First-principles data

[r2SCAN] interstitial W in amorphous GeSe, charge +4, mean over cells' lowest sites (remark: this method missed its lab check; a learned potential made the glass): distance from W to its nearest atom = 2.46 Å